Calculated properties

According to DFT-PBEsol, monoclinic Mg2 Pb2 S1 Se1 Te2 (space group Pm) (remark: doubtful) has a static relative permittivity of 37.9.
In experiments on unstrained GaN (wurtzite, P63mc), the static permittivity is 8.9. According to DFT-r2SCAN, gallium(III) nitride (+3% biaxial strain parallel to (101̄0)) has a static relative permittivity of 10.7.
According to DFT-PBEsol, monoclinic Al1 Cd1 Ga1 Se2 Te2 (space group C2) has a static relative permittivity of 11.2.
At the DFT-r2SCAN level, tetragonal Cl1 Lu1 O4 Sb2 (space group P4/mmm) (+0.8% biaxial strain parallel to (100)) shows a static relative permittivity of 38.7.
According to DFT-r2SCAN, monoclinic Be1 Se2 Te3 Zn4 (space group Cm) (1 GPa) has a static relative permittivity of 9.7.
At the DFT-r2SCAN level, tetragonal In2 Li1 Na1 Se4 (space group I4̄) (at the lattice parameters of NaLiGa₂Se₄) shows a static relative permittivity of 7.8.
At the DFT-PBEsol level, monoclinic O8 Pb2 Ti3 (space group C2/m) (+0.5% biaxial strain parallel to (010)) shows a static relative permittivity of 66.1.
According to DFT-r2SCAN, rhombohedral Cd6 Se1 Te5 (space group R3) (remark: doubtful) has a static relative permittivity of 10.4.
At the r2SCAN+D3(BJ) level, trigonal K4 O6 S1 Se1 (space group P3m1) (-3% biaxial strain parallel to (0001), zero out-of-plane strain) shows a static relative permittivity of 6.3.
According to DFT-r2SCAN, tetragonal Hf1 O4 Pb2 (space group P4₂/mbc) has a static relative permittivity of 15.9.
According to DFT-r2SCAN, monoclinic strontium dialuminate (space group C2/c) (+2% uniaxial deformation along [010]) has a static relative permittivity of 7.4.
According to DFT-PBEsol, rhombohedral Al1 Li1 O6 Pb2 (space group R3) (remark: doubtful) has a static relative permittivity of 16.2.
According to DFT-r2SCAN, tetragonal Al1 Cd2 Na1 S4 (space group I4̄2m) (at the lattice parameters of AgCd₂AlS₄) has a static relative permittivity of 7.3.
At the DFT-r2SCAN level, MgSbSe2I (space group C2/m) shows a static relative permittivity of 22.8.
At the DFT-r2SCAN level, triclinic B2 S6 Si1 Sr1 (space group P1) (at the lattice parameters of BaB₂SiS₆) shows a static relative permittivity of 12.6.
At the r2SCAN+D4 level, monoclinic F2 Li2 O6 Se1 Te1 (space group Cm) shows a static relative permittivity of 5.5.
At the r2SCAN+D3(BJ)-ATM level, PtN2 (space group Pa-3) shows a static relative permittivity of 18.9.
According to DFT-r2SCAN, triclinic B2 Ba1 O3 S3 Zr1 (space group P1) has a static relative permittivity of 11.6.
According to DFT-PBEsol, rhombohedral scandium aluminate (space group R3c) has a static relative permittivity of 15.5.
At the SOGGA level, trigonal F6 Tl2 Zr1 (space group P3̄m1) (2.5 GPa) shows a static relative permittivity of 20.8.
At the DFT-r2SCAN level, tetragonal Be2 Cu1 In1 Te4 (space group I4̄2m) shows a static relative permittivity of 10.6.
According to r2SCAN+D3(BJ)-ATM, tetragonal Ag1 Cl1 S1 Sr1 (space group P4/nmm) (+2.4% uniaxial deformation along [001]) has a static relative permittivity of 27.7.
According to DFT-r2SCAN, monoclinic Ca1 Pb2 S3 Sr1 Te1 (space group Pm) (at the lattice parameters of SrCaSn₂TeS₃) has a static relative permittivity of 23.1.
According to DFT-PBEsol, tetragonal Ba1 F5 Y1 (space group P4/mmm) (-2.25% biaxial strain parallel to (001), zero out-of-plane strain) has a static relative permittivity of 11.1.